## reaction Al(C2H5)(hfac)* → Al(hfac)* + C2H5* on Al/Cu-terminated η2-CuAl(001) (axes b < c < a), hfac: hexafluoroacetylacetonate
RPBE//rev-vdW-DF2 results
remark: this method puts whole depositions too far uphill
reaction energy (each species adsorbed separately): 0.66 eV

## OH-covered a-SiO₂ with 4.1 OH nm⁻², reaction O-H* + O-Ta(NMe2)4* → (O)2Ta(NMe2)3* + HNMe2 (later ligand exchange; following O-H* + Ta(NMe2)5 → O-Ta(NMe2)4* + HNMe2; the grafted Ta is bonded to one O of the surface), 1.45 nm² surface cell
HSE06-D3(BJ)//r2SCAN+rVV10 results
remark: not checked against measurements; one patch of a glass that a learned potential made
reaction energy (to the separated products): 0.12 eV
reaction energy (to the separated products, at the best site found): -0.04 eV
reaction energy (to the adsorbed products, before desorption): -0.69 eV
desorption energy of the gaseous product: 0.80 eV

## reaction Cu(iPr-amd)* → Cu(CH3CH(CH3)NC(CH3)NC(CH3)CH3)* + H* on Al/Cu-terminated θ-CuAl2(101), iPr-amd: N,N'-diisopropylacetamidinate
optB88-vdW//rev-vdW-DF2 results
remark: this method puts whole depositions too far uphill
reaction energy (each species adsorbed separately): 0.46 eV

## reaction Ti(CH3)Cl3* + Si* → Ti(CH3)Cl2* + SiCl* on Si/Ti-terminated C54-TiSi2(131) (axes a < b < c)
rev-vdW-DF2 results
remark: this method puts whole depositions too far uphill
reaction energy (each species adsorbed separately): 0.14 eV

## reaction Zr(MeCp)2(CH3)* → Zr(MeCp)(CH3)* + (MeCp)* on Si-terminated ZrSi2(021) (axes c < a < b)
r2SCAN+rVV10//rev-vdW-DF2 results
remark: this method puts whole depositions too far uphill
reaction energy (each species adsorbed separately): -0.33 eV

## H–H bond breaking (H₂* → 2 H*) on Ir(211) at an acac precoverage of 2.2 per nm², 1.82 nm² cell, acac: acetylacetonate
r2SCAN+rVV10//rev-vdW-DF2 results
remark: not checked against measurements; it may split as it lands
reaction energy (each species adsorbed separately): -1.16 eV

## reaction Mo((CH3)3CN)2(N(CH3)2)2* + H* → Mo((CH3)3CN)2(N(CH3)2)* + HN(CH3)2* on Si-terminated hexagonal MoSi2(10-11)
rev-vdW-DF2 results
remark: this method puts whole depositions too far uphill
reaction energy (each species adsorbed separately): -1.45 eV

## CaMgSi₂O₆ glass, reaction Mg-O + NH3 → Mg-NH2 + H-O of one molecule with one Mg-O bond, at one 2.01 Å bond picked for a low transition state, with the attacked Mg bonded to 4 O, and the leaving O to 1 Si, 2 Mg and 1 Ca at angles of 87°, 113° and 126° to the bond
r2SCAN+rVV10 results
remark: this method missed its lab check on reaction energies; a learned potential made the glass; other bonds change too; the search is unsure in glasses with a metal
reaction energy (from the free gas and the empty glass, negative if favourable): 0.23 eV

## reaction Rh(EtCp)(cod)* + O* → Rh(cyclo[C(CHCH3)CHCHCHCH])(cod)* + OH* on Rh(100), cod: 1,5-cyclooctadiene
RPBE//rev-vdW-DF2 results
remark: this method puts whole depositions too far uphill; an adsorbed state has a lower form, perhaps behind a barrier; an adsorbate's ring lies on the surface, and has nearly left its metal
reaction energy (each species adsorbed separately): -0.68 eV

## NH₂* decomposition into NH* and H* on ruthenium (101̄5) precovered with 8.9 NH nm⁻², surface cell area 1.35 nm²
RPBE//rev-vdW-DF2 results
remark: not checked against measurements; the layer rearranges into a higher form than its reference, and a lower one may exist
reaction energy (each species adsorbed separately): 1.19 eV

## Si0.5Ge0.5(100)-(2×1), with one Cl on each dimer atom, etch step (*Ge)(*Si)GeCl2 → the surface without it + GeCl2(g) (GeCl2 leaving; once the site has reacted with 1 HCl), at the Ge that starts bonded to Cl at 2.17, Cl at 2.18, Si at 2.41 and Ge at 2.45 Å, whose 2.41 Å bond breaks, whose 2.45 Å bond breaks, 1.22 nm² cell
RPBE//r2SCAN+rVV10 results
remark: r2SCAN+rVV10 missed its lab check on desorption; includes the strain of a crowded layer; one random arrangement of the alloy
reaction energy (to the separated products): -0.02 eV
desorption energy of the gaseous product: -0.43 eV

## loss of CH₃CH(CH₂)CH₃ from cyclopentadienyl Al(CH₃CH(CH₂)CH₃)2(Cp)* to give Al(CH₃CH(CH₂)CH₃)(Cp)* and CH₃CH(CH₂)CH₃* on the Al termination of Ni₂Al₃(101̄1)
RPBE//rev-vdW-DF2 results
remark: this method puts whole depositions too far uphill; an adsorbate's ring lies on the surface, and has nearly left its metal
reaction energy (each species adsorbed separately): -0.44 eV

## Ge(100)-(2×1), with one I on each dimer atom, etch step F2(g) → F (on a further I) + F (on a further I), with none of the surface's bonds parted, and I-I formed (the first reaction of F2 near the Ge-Ge dimer bond of (*Ge)2(*GeI)GeI), 1.28 nm² cell
rev-vdW-DF2//r2SCAN+rVV10 results
remark: not checked against measurements
reaction energy (from the separated reactants to the product): -2.21 eV

## surface reaction RuF₅(ads) + AlH₃(ads) → AlH₃F(ads) + RuF₄(ads) on Al/Ru-terminated RuAl(110)
rev-vdW-DF2 results
remark: this method puts whole depositions too far uphill
reaction energy (each species adsorbed separately): -1.55 eV

## clean AlAs(001)-c(4×4)β surface, reaction H2(g) → H* + H* (dissociative adsorption) at the two atoms of one dimer (bare As and bare As), central dimer of the block, 1.28 nm² surface cell
HSE06-D3(BJ)//r2SCAN+rVV10 results
remark: not checked against measurements; other bonds change too
reaction energy (from the separated reactants to the product): 1.10 eV

## amorphous SiO_x (x = 1.75) in a supercell of composition Si₄₀O₇₀, reaction Si-O + HCl → Si-Cl + H-O of one molecule with one Si-O bond, at a typical Si–O–Si linkage of 127°, breaking bond 1.62 Å, target Si bonded to 4 O, leaving O to 2 Si
PBE0-D3(BJ) on r2SCAN+rVV10 geometries results
remark: the same calculation in r2SCAN+rVV10 missed its lab check on reaction energies; the glass is a bond-switching model
reaction energy (from the free gas and the empty glass, negative if favourable): 1.18 eV

## F/NH-terminated a-Si₃N₄ (4.3 F/nm², 4.3 NH/nm²), etch step (*N)3SiF + FNO(g) → (*N)2SiF2 + *N(NO) (FNO breaking the Si-N back bond), Si site, starting coordination 1 F (1.58 Å) + 3 N (1.73, 1.77, 1.80 Å), rupture of the 1.77 Å bond, lateral cell area 1.16 nm²
RPBE//r2SCAN+rVV10 results
remark: not checked against measurements; its edge-sharing tetrahedra may be unusually reactive; one patch of a glass that a learned potential made; one site of one small amorphous model; the surface is metastable, as it has a lower form
reaction energy (from the separated reactants to the product): -0.14 eV

## the reaction W(C6H6)* + O* → W* + cyclo[CH(O)CHCHCHCHCH]* on W(110)
r2SCAN+rVV10//rev-vdW-DF2 results
remark: this method puts whole depositions too far uphill; an adsorbate's ring lies on the surface, and has nearly left its metal
reaction energy (each species adsorbed separately): 1.90 eV

## clean (110) surface of Ta, reaction Et* + H* → C2H6 (ligand's removal by adsorbed hydrogen; following C2H6 → Et* + H*), 1.23 nm² surface cell
r2SCAN+rVV10 results
remark: not checked against measurements
reaction energy (to the separated products): 1.80 eV
reaction energy (to the adsorbed products, before desorption): 1.56 eV
desorption energy of the gaseous product: 0.24 eV

## CHCCHCHCHC(ads) → CHCCH(ads) + CHCHC(ads) on mixed-terminated (N/Ti) TiN(100)
rev-vdW-DF2 results
remark: not checked against measurements
reaction energy (each species adsorbed separately): 1.16 eV

## clean (101̄0) surface of AlN, reaction GaCl3(g) → GaCl2* + Cl* (dissociative adsorption; GaCl2 goes to the N atom and Cl to the Al atom) at two top atoms that face each other across a trough (bare Al and bare N), 1.23 nm² surface cell
RPBE//r2SCAN+rVV10 results
remark: not checked against measurements; other bonds change too
reaction energy (from the separated reactants to the product): -2.36 eV

## Ga₂O₃ glass, reaction Ga-O + HF → Ga-F + H-O of one molecule with one Ga-O bond, for one 1.79 Å Ga–O bond chosen for its low-energy transition state, attacked Ga coordinated by 4 O, leaving O by 2 Ga, Ga–O–Ga angle 103°
r2SCAN on r2SCAN+rVV10 geometries results
remark: the same calculation in r2SCAN+rVV10 missed its lab check on reaction energies; a learned potential made the glass; other bonds change too; the search is unsure in glasses with a metal; the molecule falls apart with next to no barrier; the attacked bond doesn't fully break
reaction energy (from the free gas and the empty glass, negative if favourable): -1.36 eV

## reaction Si₂H₆* → 2 SiH₃* on Si-terminated NbSi₂(101̄2) precovered with 16.3 F per nm², surface cell area 1.53 nm²
rev-vdW-DF2 results
remark: not checked against measurements; the surface itself rearranges; it may split as it lands; the layer rearranges into a higher form than its reference, and a lower one may exist; the layer has a lower arrangement that the search missed; may include a further rebuilding of the surface
reaction energy (each species adsorbed separately): 1.06 eV

## Ti(CH₃)Cl₃* dissociation to TiCl₃* + CH₃* on Al₃Ti(110)-Al
RPBE//rev-vdW-DF2 results
remark: this method puts whole depositions too far uphill
reaction energy (each species adsorbed separately): 0.13 eV

## the reaction Al(CH3)2Cl2* + NiCl* → Al(CH3)Cl2* + Ni(CH3)Cl* on Al-terminated NiAl(100)
optB88-vdW//rev-vdW-DF2 results
remark: this method puts whole depositions too far uphill
reaction energy (each species adsorbed separately): -0.80 eV

## CCHCHCHCCHCHC(ads) → CHCHCCHCHC(ads) + CHC(ads) on Pt(111)
optB88-vdW//rev-vdW-DF2 results
remark: not checked against measurements
reaction energy (each species adsorbed separately): 0.64 eV

## reaction dmap* + HCOOH* → Hdmap* + HCOO* on Ni(111), Hdmap: 1-dimethylamino-2-propanol, dmap: 1-dimethylamino-2-propoxide
RPBE//rev-vdW-DF2 results
remark: not checked against measurements
reaction energy (each species adsorbed separately): -0.08 eV

## bond scission in CH₃NH* yielding CH₃N* + H* on Si-terminated HfSi(210) (axes chosen so that b < c < a)
r2SCAN+rVV10//rev-vdW-DF2 results
remark: not checked against measurements
reaction energy (each species adsorbed separately): -0.66 eV

## Al(CH₃)₃* → Al(CH₃)₂* + CH₃* step on a mixed Al/Sc-terminated Al₃Sc(111) slab carrying 2.5 co-adsorbed acac per nm², 2.03 nm² cell, acac: acetylacetonate
optB88-vdW//rev-vdW-DF2 results
remark: this method puts whole depositions too far uphill; the layer rearranges into a higher form than its reference, and a lower one may exist
reaction energy (each species adsorbed separately): -0.68 eV

## hydrogenated a-SiC containing 42 atom % H (Si₄₀C₄₄H₆₀ supercell), reaction Si-H + HBr → Si-Br + H2 of one molecule with one Si-H bond, one 1.49 Å bond chosen for a low-energy saddle point, first coordination shell 1 H + 3 C around the attacked Si and 1 Si around the leaving H
r2SCAN on r2SCAN+rVV10 geometries results
remark: the same calculation in r2SCAN+rVV10 missed its lab check on reaction energies; the glass is a bond-switching model
reaction energy (from the free gas and the empty glass, with the by-product removed to the gas, negative if favourable): -0.48 eV

## In₂O₃ glass, reaction In-O + HCl → In-Cl + H-O of one molecule with one In-O bond, for one 2.33 Å bond chosen for a low-energy transition state, attacked In bonded to 6 O, leaving O bonded to 4 In at 105°, 120° and 134° to that bond
r2SCAN+rVV10 results
remark: this method missed its lab check on reaction energies; a learned potential made the glass; other bonds change too; the search is unsure in glasses with a metal; the molecule falls apart with no barrier; includes a lasting rearrangement of the glass
reaction energy (from the free gas and the empty glass, negative if favourable): -0.13 eV

## hydrogen-terminated silicon (110) with one Si-H bond per top-layer atom, etch step (*Si)(*SiH)2SiCl + Cl2(g) → (*SiH)2SiCl2 + *SiCl (Cl2 breaking the Si-Si back bond), 1.25 nm² surface cell
rev-vdW-DF2//r2SCAN+rVV10 results
remark: not checked against measurements
reaction energy (from the separated reactants to the product): -2.30 eV